First-principles data

Compound; System; Method; Remark; Core-level Cu 2p3/2 binding energy (from the Fermi level, calibrated to one measured line) [eV]; Core-level Cu 2p3/2 binding-energy shift (relative to the substrate's own line) [eV]
pristine copper (111) substrate; "surface Cu atom (bonded to 9 Cu, and to Si of the adsorbate; level with the adsorbate-free surface's top heavy atom; Cu-Cu 2.49 to 2.59 Å, Cu-adsorbate Si 2.36 Å; one of 2 alike) beside reacted Si2H6 (split into 2 × SiH3 (on Cu)), coverage 1.14 per nm²"; PBEsol ΔSCF on r2SCAN+rVV10 geometries; "its lab check passed, but had no case like this; other products may be lower"; 932.98; 0.17